Calculated properties

rev-vdW-DF2 predicts that a 3-atom Zn cluster on bare Si(100), with buckled dimers (p(2×2)) (lowest form found, unreacted with the surface) (remark: the same calculation in r2SCAN+rVV10 missed its lab check; may include a change of the surface itself) has an energy per atom to break the cluster up completely into isolated adatoms on the surface of 0.01 eV, an E_detach (one atom to an isolated adatom) of 0.01 eV, a formation energy per atom relative to the bulk metal of 0.02 eV and a per-atom atomisation energy of the adsorbed cluster into gas-phase atoms, leaving the clean slab of 1.08 eV.